DFT results

A surface Zr atom (bonded to 6 O; 1.4 Å below the adsorbate-free surface's top heavy atom) beside intact adsorbed acetic acid on hydroxylated monoclinic ZrO2(-111), with 4.5 bridging OH per nm² (coverage 0.75 per nm²) was studied in HSE06 ΔSCF on r2SCAN+rVV10 geometries (remark: its lab check passed, but had no case like this; at best metastable, as a reacted form is lower; a bond of the surface opens; less sure for a transition metal in a compound), where its XPS chemical shift of Zr 3d5/2 from the substrate component equals 0.33 eV.